| Compound | Space group | Method | Imaginary part of the interband dielectric function at 0.5 eV | Imaginary part of the interband dielectric function at 0.75 eV | Imaginary part of the interband dielectric function at 1 eV | Imaginary part of the interband dielectric function at 1.25 eV | Imaginary part of the interband dielectric function at 1.5 eV | Imaginary part of the interband dielectric function at 2 eV |
|---|---|---|---|---|---|---|---|---|
| Sr3SnGe3 | Cmcm | r²SCAN | 34 | 17 | 19 | 15 | 17 | 17 |
| HfNbMo | I4mm | r²SCAN | 99 | 56 | 32 | 20 | 17 | 29 |